First-principles data

trigonal Zr₃MoRh₂ (P-3m1), Pd_Rh defect (site 1 of 3), on 1 of 12 sublattice sites | vdW-DF-cx | electronic density of states near the Fermi level (within about 0.4 eV) 0.622 states/eV per atom